Calculated properties

SbF5 in C2/c by r2SCAN+rVV10 → m_e* 0.86 m_0
LiTl₂CrF₆ (lithium thallium chromium fluoride) in No. 225 by r2SCAN+U → m_e* 1.50 m_0
Sr2Ni(SeO3)3 in P-1 by r2SCAN+U → m_e* 6.40 m_0
RbCa2PuCl8 in P2/m by r2SCAN+rVV10 → m_e* 30.00 m_0
GeSi₂As₃ in No. 12 by r2SCAN+rVV10 → m_e* 0.40 m_0
C3H4AgN3 in Pna21 by r2SCAN+rVV10 → m_e* 1.00 m_0
LaTiOsO₆ (lanthanum titanium osmium oxide) in No. 149 by DFT-r2SCAN → m_e* 20.00 m_0
NiGa₂S₄ (nickel gallium sulfide) in No. 164 by r2SCAN+rVV10 → m_e* 1.80 m_0
RbAg2PSe4 in I-42m by r2SCAN+rVV10 → m_e* 0.19 m_0
IrCaSiO₆ in No. 163 by DFT-r2SCAN → m_e* 2.90 m_0
CaNa₄P₆O₁₈ in No. 15 by DFT-r2SCAN → m_e* 0.53 m_0
GaTiVO₆ (gallium titanium vanadium oxide) in No. 102 by DFT-r2SCAN → m_e* 2.70 m_0